Q: What does PBEsol give for rhombohedral gallium aluminum phosphide Ga$_3$Al$_4$P$_7$ (space group R3m) (R3m ordering, 14% unlike pairs)?
A: The calculated electronic band gap is 1.3 eV.

Q: What does revTPSS give for Cd5ZnS6 (space group P3m1) (+0.5% biaxial strain in the (0001) plane)?
A: The calculated electronic band gap is 1.4 eV.